DFT results

When rhombohedral CaGeIn₄O₈ (space group R3m, no. 160) is calculated with r2SCAN, the lowest optical phonon frequency at Γ (imaginary shown as negative) is 92.63 cm⁻¹.
When trigonal GaAl₂N₃ (space group P3m1, no. 156) (biaxial ε∥ = +1%, (0001) plane) is calculated with r2SCAN, the lowest optical phonon frequency at Γ (imaginary shown as negative) is 152.2 cm⁻¹, the average lattice thermal conductivity at 300 K is 127.2 W/mK, the in-plane (⊥ c) lattice thermal conductivity at 300 K is 151.8 W/mK, the lattice thermal conductivity κL along c at 300 K is 77.84 W/mK and the orientation-averaged phonon thermal conductivity at 300 K for isotopically pure material is 134.3 W/mK.
We ran PET-OMat-S (machine-learned potential) on rhombohedral KMg₂Cd₂As₃ (space group R3̄m, no. 166) and found that its lowest optical phonon frequency at Γ (imaginary shown as negative) is 41.18 cm⁻¹.
When rhombohedral TiAs₂S₆ (space group R3, no. 146) is calculated with HSE06+D3, the lowest optical phonon frequency at Γ (imaginary shown as negative) is 96.65 cm⁻¹.
We ran HISS on NiInCu2 (space group I-4m2) and found that its lowest optical phonon frequency at Γ (imaginary shown as negative) is 128.4 cm⁻¹.
When LiLa2CuO2Te2 (space group P-4m2) is calculated with r2SCAN, the lowest optical phonon frequency at Γ (imaginary shown as negative) is 61.82 cm⁻¹, the mean high-frequency relative permittivity is 6.902 and the static refractive index n(0) averaged over directions is 2.627.
When TiNb2Si2 (space group P4/mbm) is calculated with PBEsol, the lowest optical phonon frequency at Γ (imaginary shown as negative) is 136.8 cm⁻¹, the ab-plane electron-phonon resistivity at 300 K is 32.26 μΩ·cm, the phonon-limited resistivity along the c axis at 300 K is 20.97 μΩ·cm, the electron-phonon mass enhancement parameter λ is 0.163 and the electron mean free path (EMFP) at 300 K is 12.19 nm.
When Ag2HgSnS3Se (space group Cm) (+2% uniaxial strain along [010]) is calculated with PET-MAD-S 1.6 (machine-learned potential), the lowest optical phonon frequency at Γ (imaginary shown as negative) is 20.48 cm⁻¹.
When trigonal HfZrTiS₆ (space group P312, no. 149) (cell parameters taken from HfZrTiSe₆) is calculated with rVV10, the lowest optical phonon frequency at Γ (imaginary shown as negative) is -40.84 cm⁻¹.
We ran PBEsol on rock-salt TiN (space group Fm-3m) (+2% biaxial strain in the (111) plane) and found that its lowest optical phonon frequency at Γ (imaginary shown as negative) is 500.1 cm⁻¹.
When monoclinic ordered Sn₀.₁₂₅Ge₀.₁₂₅Si₀.₇₅ (space group Pm, no. 6) is calculated with GFN1-xTB (tight binding), the lowest optical phonon frequency at Γ (imaginary shown as negative) is 40.00 cm⁻¹.
When Ta2WAl (space group P4/mmm) is calculated with PBEsol, the lowest optical phonon frequency at Γ (imaginary shown as negative) is 119.0 cm⁻¹, the ab-plane electron-phonon resistivity at 300 K is 21.15 μΩ·cm, the phonon-limited resistivity along the c axis at 300 K is 34.36 μΩ·cm, the electron-phonon mass enhancement parameter λ is 0.304 and the electron mean free path (EMFP) at 300 K is 6.993 nm.
When cubic Cr₄PdGaS₈ (space group F4̄3m, no. 216) is calculated with r2SCAN, the lowest optical phonon frequency at Γ (imaginary shown as negative) is -102.3 cm⁻¹.
When orthorhombic Ta₂PtPd (space group Cmmm, no. 65) is calculated with PBEsol, the lowest optical phonon frequency at Γ (imaginary shown as negative) is 64.75 cm⁻¹, the electron-phonon mass enhancement parameter λ is 0.394 and the electron mean free path (EMFP) at 300 K is 7.104 nm.
We ran PET-MAD-S 1.6 (machine-learned potential) on tetragonal Ta₂Hf₅ (space group I4/mmm, no. 139) and found that its lowest optical phonon frequency at Γ (imaginary shown as negative) is 50.67 cm⁻¹.
We ran PBEsol on rhombohedral CsYSSe (space group R3m, no. 160) and found that its lowest optical phonon frequency at Γ (imaginary shown as negative) is 59.77 cm⁻¹, its average lattice thermal conductivity at 300 K is 2.773 W/mK, its in-plane (⊥ c) lattice thermal conductivity at 300 K is 3.243 W/mK, its lattice thermal conductivity κL along c at 300 K is 1.834 W/mK and its orientation-averaged phonon thermal conductivity at 300 K for isotopically pure material is 2.791 W/mK.
We ran WC on hexagonal Cs₃AgTe (space group P6₃/m, no. 176) and found that its lowest optical phonon frequency at Γ (imaginary shown as negative) is 23.84 cm⁻¹.
When VMo (space group P4/nmm) is calculated with optPBE-vdW, the lowest optical phonon frequency at Γ (imaginary shown as negative) is 148.1 cm⁻¹.
When rock-salt TiC (space group Fm-3m) (+1.5% uniaxial strain along [110]) is calculated with PET-OMat-S (machine-learned potential), the lowest optical phonon frequency at Γ (imaginary shown as negative) is 449.1 cm⁻¹.
When rhombohedral Mg₃Zn₄Te₇ (space group R3m, no. 160) is calculated with r2SCAN, the lowest optical phonon frequency at Γ (imaginary shown as negative) is 21.92 cm⁻¹, the average lattice thermal conductivity at 300 K is 9.378 W/mK, the in-plane (⊥ c) lattice thermal conductivity at 300 K is 9.831 W/mK and the orientation-averaged phonon thermal conductivity at 300 K for isotopically pure material is 9.730 W/mK.
When tetragonal Mg₂NbIn (space group P4/mmm, no. 123) is calculated with PET-OMat-S (machine-learned potential), the lowest optical phonon frequency at Γ (imaginary shown as negative) is 159.1 cm⁻¹.
When Cr2Pt (space group Fd-3m) is calculated with PET-OMat-S (machine-learned potential), the lowest optical phonon frequency at Γ (imaginary shown as negative) is 115.1 cm⁻¹.
We ran PBEsol on tetragonal ordered W₁.₅Mo₁.₅Pt (space group P4̄m2, no. 115) and found that its lowest optical phonon frequency at Γ (imaginary shown as negative) is 104.6 cm⁻¹.
When orthorhombic Rb₄Li₂BiSb (space group Amm2, no. 38) (uniaxial strain ∥ [001]: -1.5%) is calculated with r2SCAN, the lowest optical phonon frequency at Γ (imaginary shown as negative) is 41.82 cm⁻¹.